1. amorphous InGaZnO4 (cooled at 270 K/ps), O atom (bonded to 1 In and 2 Ga; 3.12 Å from the defect) at interstitial H (charge +1; as a hydroxyl; nearest metals Zn at 2.3 Å, Zn at 2.4 Å, Ga at 2.5 Å, Ga at 2.8 Å and In at 3.2 Å): r2SCAN (remark: not checked against measurements; a learned potential made the glass; without the cell's charged background, about 0.2 eV higher per unit of positive charge; with the core hole its sign may differ) initial-state O 1s binding-energy shift (relative to its element's mean in the defect-free film) 0.48 eV, initial-state O 1s binding-energy shift (relative to the same atom without the defect) 0.13 eV
2. amorphous indium gallium zinc oxide with an atomic ratio of In:Ga:Zn = 3:2:1, O atom (bonded to 2 Ga and 1 Zn; 2.65 Å from the defect) at an O vacancy holding one H (charge +1; as H on metal; the missing O was bonded to 3 In and 1 Ga; nearest metals Ga at 2.1 Å, In at 2.2 Å, In at 2.3 Å, In at 2.6 Å and Zn at 3.6 Å): r2SCAN (remark: not checked against measurements; a learned potential made the glass; without the cell's charged background, about 0.2 eV higher per unit of positive charge; with the core hole its sign may differ) initial-state O 1s binding-energy shift (relative to its element's mean in the defect-free film) -0.12 eV, initial-state O 1s binding-energy shift (relative to the same atom without the defect) 0.26 eV
3. amorphous In-Ga-Zn oxide (In:Ga:Zn = 3:1:2), O atom (bonded to 2 In and 1 Ga; 2.60 Å from the defect) at an O vacancy (charge 0; the missing O was bonded to 2 In, 1 Ga and 1 Zn; nearest metals In at 1.5 Å, In at 1.7 Å, Ga at 2.3 Å, Zn at 2.9 Å and Ga at 3.4 Å): r2SCAN (remark: not checked against measurements; a learned potential made the glass; includes a lasting rearrangement of the glass; with the core hole its sign may differ) initial-state O 1s binding-energy shift (relative to its element's mean in the defect-free film) 0.50 eV, initial-state O 1s binding-energy shift (relative to the same atom without the defect) 0.27 eV
4. amorphous In-Ga-Zn oxide (In:Ga:Zn = 5:1:3), O atom (bonded to 2 In and 1 Ga; 2.91 Å from the defect) at an O vacancy holding two H (charge 0; as two H on metals; the missing O was bonded to 3 In and 1 Zn; nearest metals In at 1.9 Å, In at 2.5 Å, In at 2.5 Å, Zn at 2.6 Å and In at 3.6 Å): r2SCAN (remark: not checked against measurements; a learned potential made the glass; with the core hole its sign may differ) initial-state O 1s binding-energy shift (relative to its element's mean in the defect-free film) -0.34 eV, initial-state O 1s binding-energy shift (relative to the same atom without the defect) 0.00 eV
5. amorphous In-Ga oxide (In:Ga = 1:1), O atom (bonded to 2 In and 1 Ga; 3.03 Å from the defect) at interstitial H (charge -1; as H on metal; nearest metals Ga at 1.7 Å, In at 2.0 Å, Ga at 2.7 Å, In at 3.3 Å and In at 3.3 Å): r2SCAN (remark: not checked against measurements; a learned potential made the glass; usually not the lowest form at this charge; without the cell's charged background, about 0.2 eV higher per unit of positive charge; with the core hole its sign may differ) initial-state O 1s binding-energy shift (relative to its element's mean in the defect-free film) -0.24 eV, initial-state O 1s binding-energy shift (relative to the same atom without the defect) 0.03 eV